Cu5FO4 (P6/mmm) | DFT (r2SCAN) | density: 4.73 g/cm³ | energy above competing phases: 180 meV/atom | cohesive energy: 3.88 eV/atom | states at Fermi level: 0.26 per eV per atom